1. tetragonal LaTa₂Si₂ (lanthanum tantalum silicide) in #139: rMS-RPBEl DOS within ~0.2 eV of EF 0.355 states/eV per atom
2. KAt in Fm-3m: HSE06 hybrid DFT calculated minimum vertical band gap 3.880 eV
3. orthorhombic TaRh₂B₄ (tantalum rhodium boride) in #71: r2SCAN-L mean atomic volume 9.6 A^3/atom
4. tetragonal CaAgTe₂ (calcium silver telluride) in #123, in the unit cell of CaAgSe₂: GGA-PBEsol DOS within ~0.2 eV of EF 0.391 states/eV per atom, avg. Fermi velocity vF 6.167 10⁵ m/s